Q: What does PBEsol give for Ga7BN8 in Pm, no. 6?
A: The minimum optical phonon frequency ω_min at the Γ point (imaginary modes negative) is 140.8 1/cm, the average electronic part of the relative permittivity is 5.870 and the long-wavelength refractive index n_∞ averaged over polarisation directions is 2.423.

Q: What does PBE give for In3PAs2 in P3m1, no. 156?
A: The minimum optical phonon frequency ω_min at the Γ point (imaginary modes negative) is 37.81 1/cm.

Q: What does MACE-MPA-0 (machine-learned potential) give for Nb4TaZrN6 in P3m1, no. 156?
A: The minimum optical phonon frequency ω_min at the Γ point (imaginary modes negative) is 65.38 1/cm.

Q: What does LDA give for ScHF2 in P4/mmm, no. 123?
A: The minimum optical phonon frequency ω_min at the Γ point (imaginary modes negative) is 87.96 1/cm and the average electronic part of the relative permittivity is 2.906.

Task: estimate the PBE result for AlGa2As3 in Imm2, no. 44.
Answer: minimum optical phonon frequency ω_min at the Γ point (imaginary modes negative) 74.77 1/cm

Q: What does LDA give for ordered Sn0.5Si0.5O2 in Cmmm, no. 65 (+4.5% shear strain between [001] and [010])?
A: The minimum optical phonon frequency ω_min at the Γ point (imaginary modes negative) is 134.9 1/cm, the average electronic part of the relative permittivity is 4.040 and the long-wavelength refractive index n_∞ averaged over polarisation directions is 2.010.

Task: estimate the MACE-MPA-0 (machine-learned potential) result for InFeO3 in R32, no. 155 (remark: not the ground state).
Answer: minimum optical phonon frequency ω_min at the Γ point (imaginary modes negative) 120.6 1/cm

Q: What does SevenNet-0 (machine-learned potential) give for Mn3Fe3Ni2 in P4mm?
A: The minimum optical phonon frequency ω_min at the Γ point (imaginary modes negative) is 105.5 1/cm.